Computed values

- C2H6Zn (P21/c), at 2 GPa: PET-OMat-S+D3(BJ) (machine-learned potential) frequency of the lowest Γ-point optical mode (negative values denote imaginary frequencies) 70.55 1/cm
- KPtF3 (Pm-3m): PBEsol frequency of the lowest Γ-point optical mode (negative values denote imaginary frequencies) 51.61 1/cm